DFT results

compound	system	functional	remark	result
pristine Cu(111)	reaction HfCl4 → HfCl3* + Cl* at a full inhibitor layer of ethanol (bound by EtOH → C2H5O* + ½ H2; 4.7 per nm²), less one molecule per cell,, A = 1.48 nm² per cell	optB88-vdW//r²SCAN+rVV10	not checked against measurements; the inhibitors move aside, over an unknown barrier	transition-state energy relative to the separated reactants -1.90 eV; inhibitor-induced shift in transition-state energy (inhibited minus uninhibited surface, each at its best site) -1.19 eV; ΔE_r for forming the adsorbed products from the non-interacting reactants -1.95 eV
bare TiN(100) surface	reaction [C6H13S]* + Ru(EtCp)2 → EtCp* + [C6H13S]Ru(EtCp) (Ru(EtCp)2 = bis(ethylcyclopentadienyl)ruthenium) at a full inhibitor layer of hexanethiol (bound by HexSH → C6H13S* + ½ H2; 5.6 per nm²), less one molecule per cell,, A = 1.78 nm² per cell	rev-vdW-DF2//r²SCAN+rVV10	not checked against measurements; from a constrained structure, not a true saddle	transition-state energy relative to the separated reactants 5.63 eV; barrier height measured from the adsorbed state 6.19 eV
amorphous Al2O3 with 7.2×10¹⁴ OH/cm²	reaction O-H* + MoOCl4 → O-MoOCl3* + HCl, A = 1.11 nm² per cell	r²SCAN+rVV10	this method missed its lab check on barriers; one patch of a glass that a learned potential made; other bonds change too; the slab has a lower form	transition-state energy relative to the separated reactants -1.27 eV
amorphous HfO2 with 6.7×10¹⁴ OH/cm²	reaction O-H* + Hf(NMe2)4 → O-Hf(NMe2)3* + HNMe2 (Hf(NMe2)4 = tetrakis(dimethylamido)hafnium) at a full inhibitor layer of ethanol (bound by EtOH + OH* → C2H5O* + H2O; 5.9 per nm²), less one molecule per cell,, A = 1.19 nm² per cell	HSE06-D3(BJ)//r²SCAN+rVV10	not checked against measurements; an unconfirmed saddle; one patch of a glass that a learned potential made	transition-state energy relative to the separated reactants 0.08 eV; barrier height measured from the adsorbed state 1.02 eV; inhibitor-induced shift in transition-state energy (inhibited minus uninhibited surface, each at its best site) 2.13 eV
pristine Ru(0001)	reaction [C6H15O3Si]* + HfI4 → I* + [C6H15O3Si]HfI3* at a full inhibitor layer of trimethoxy(propyl)silane (bound by Si(nPr)(OMe)3 → SiC6H15O3* + ½ H2; 1.9 per nm²), A = 1.57 nm² per cell	r²SCAN+rVV10	not checked against measurements; the top may be a constrained point on the way into the layer	transition-state energy relative to the separated reactants -0.61 eV
amorphous SiO2 with 4.1 OH per nm²	reaction O-H* + MoO2Cl2 → O-MoO2Cl* + HCl at a full inhibitor layer of 1,2,4-triazole (bound by triazole + OH* → C2H2N3* + H2O; 3.4 per nm²), 1.45 nm² cell	optB88-vdW//r²SCAN+rVV10	not checked against measurements; one patch of a glass that a learned potential made; the slab has a lower form	transition-state energy relative to the separated reactants 1.37 eV; barrier height measured from the adsorbed state 2.47 eV; ΔE_r for forming the adsorbed products from the non-interacting reactants 1.03 eV; overall reaction energy, separated reactants to separated products 0.74 eV
amorphous SiBCN containing 8 atomic percent hydrogen (modeled as Si28B24N54C8H10)	reaction B-C + H2O → B-OH + H-C of one molecule with one B-C bond, lowest value found among bonds of this type	rev-vdW-DF2 on r²SCAN+rVV10 geometries	barely checked against measurements; the glass is a bond-switching model; this glass's gap and easiest reactions may be those of defects; probably about 0.2 eV too low, to judge by coupled cluster on molecules; the molecule may have easier ways to react	energy of the transition state with respect to the separated reactants (free molecule and glass) -0.04 eV
bare W(110)	reaction MoOF4 → MoF4* + O* at a full inhibitor layer of (dimethylamino)trimethylsilane (bound by SiMe3(NMe2) → SiC5H14N* + ½ H2; 2.0 per nm²), less one molecule per cell,, 1.48 nm² cell	optB88-vdW//r²SCAN+rVV10	not checked against measurements; from a constrained structure, not a true saddle; its electronic state is in doubt	transition-state energy relative to the separated reactants -4.28 eV; inhibitor-induced shift in transition-state energy (inhibited minus uninhibited surface, each at its best site) -0.64 eV
a-Si3N4 with 4.3 NH2/nm² and 4.3 NH/nm²	reaction N-H* + Hf(NMe2)4 → N-Hf(NMe2)3* + HNMe2 (Hf(NMe2)4 = tetrakis(dimethylamido)hafnium) at a full inhibitor layer of methanesulfonic acid (bound by MeSO3H + NH2* → CH3SO3* + NH3; 3.4 per nm²), A = 1.16 nm² per cell	r²SCAN+rVV10	not checked against measurements; its edge-sharing tetrahedra may be unusually reactive; one patch of a glass that a learned potential made; the slab has a lower form	transition-state energy relative to the separated reactants 1.26 eV; barrier height measured from the adsorbed state 2.11 eV; inhibitor-induced shift in transition-state energy (inhibited minus uninhibited surface, each at its best site) 2.17 eV; ΔE_r for forming the adsorbed products from the non-interacting reactants 1.24 eV; overall reaction energy, separated reactants to separated products -0.19 eV
Cu2O(100) model of the Cu native oxide, with 5.6 bridging OH sites per nm²	reaction Ru(EtCp)2 → C14H17Ru* + H* (by C-H scission, and then H2O leaves to the gas; Ru(EtCp)2 = bis(ethylcyclopentadienyl)ruthenium) at a full inhibitor layer of bis(dimethylamino)dimethylsilane (bound by SiMe2(NMe2)2 + H* → SiC4H12N* + C2H7N; 1.4 per nm²), A = 1.43 nm² per cell	HSE06-D3(BJ)//r²SCAN+rVV10	not checked against measurements	transition-state energy relative to the separated reactants 0.74 eV; barrier height measured from the adsorbed state 1.67 eV; inhibitor-induced shift in transition-state energy (inhibited minus uninhibited surface, each at its best site) 0.29 eV; ΔE_r for forming the adsorbed products from the non-interacting reactants 0.42 eV; overall reaction energy, separated reactants to separated products 1.23 eV
pristine Mo(110)	reaction MoCp2H2 → MoH(C5H5)2* + H* (MoCp2H2 = bis(cyclopentadienyl)dihydridomolybdenum) at a full inhibitor layer of (dimethylamino)trimethylsilane (bound by SiMe3(NMe2) → SiC5H14N* + ½ H2; 2.0 per nm²), less one molecule per cell,, A = 1.54 nm² per cell	rev-vdW-DF2//r²SCAN+rVV10	not checked against measurements; from a constrained structure, not a true saddle; the true top may be higher	transition-state energy relative to the separated reactants -2.77 eV; inhibitor-induced shift in transition-state energy (inhibited minus uninhibited surface, each at its best site) 0.14 eV
methyl-terminated OSG (SiCOH) with Me/Si ≈ 0.67 (Si27C18O45H54 cell)	reaction Si-CH3 + HCl → Si-Cl + CH4 of one molecule with one Si-CH3 bond, attack at the Si of one SiO3C1 unit, 1.85 Å bond picked for low final-state energy, leaving C attached to 3 H and 1 Si at 111°, 111° and 111° to this bond	PBE0-D3(BJ) on r²SCAN+rVV10 geometries	barely checked against measurements; the glass is a bond-switching model; probably about 0.2 eV too low, to judge by coupled cluster on molecules	energy of the transition state with respect to the separated reactants (free molecule and glass) 1.84 eV; E_a (from the molecule's lowest state next to the bond) 2.13 eV